Simulation summary

We ran PBEsol on rescaled r2SCAN geometries on an additional N atom in a-Ti<sub>35</sub>Si<sub>22</sub>N<sub>43</sub> (mean over cells, most stable site half filled in equilibrium with ideal N2 gas) (remark: not checked against measurements; a most stable site has a host atom moved to another place, and a lower one may have been missed; a learned potential made the glass) and found that its log₁₀[p<sub>gas</sub>(25 °C)/bar] is -56.9, its log₁₀[p<sub>gas</sub>(100 °C)/bar] is -43.6 and its log₁₀[p<sub>gas</sub>(400 °C)/bar] is -20.1. When an additional F atom in a-W<sub>64</sub>B<sub>20</sub>N<sub>16</sub> (mean over cells, most stable site half filled in equilibrium with ideal F2 gas) is calculated with r2SCAN (remark: not checked against measurements; a most stable site has a host atom moved to another place, and a lower one may have been missed; a site's energy may be too low, if the glass itself settled; a cell of the glass isn't fully settled; a learned potential made the glass), the log₁₀[p<sub>gas</sub>(25 °C)/bar] is -78.6, the log₁₀[p<sub>gas</sub>(100 °C)/bar] is -61.1 and the log₁₀[p<sub>gas</sub>(400 °C)/bar] is -30.3. When an additional H atom in a-TaC (mean over cells, most stable site half filled in equilibrium with ideal H2 gas) is calculated with RPBE on rescaled r2SCAN geometries (remark: not checked against measurements; the glass itself settled at a site, which makes this unsure; a learned potential made the glass), the log₁₀[p<sub>gas</sub>(25 °C)/bar] is -0.6, the log₁₀[p<sub>gas</sub>(100 °C)/bar] is 0.9 and the log₁₀[p<sub>gas</sub>(400 °C)/bar] is 3.6.